hybrid DFT (HSE06) gives trigonal Fe₃B₇O₁₃I boracite an electronic permittivity of 3.47, a refractive index of 1.86, a birefringence of 0.008, a reflectance below the gap of 0.091 and an electronic polarisability of 24.9 Å³ per formula unit. When Fe3B7O13I (boracite) is measured, the size of the birefringence is 0.002 (single crystal, 298 K, switchable, sign reverses on 180° ferroelectric switching, light along polar axis).

hybrid DFT (HSE06) gives Tm₂Cu(SO₄)₂(TeO₃)₂ (space group P-1, No. 2) an electronic permittivity of 3.32, a refractive index of 1.82, a birefringence of 0.117, a reflectance below the gap of 0.085 and an electronic polarisability of 28.4 Å³ per formula unit.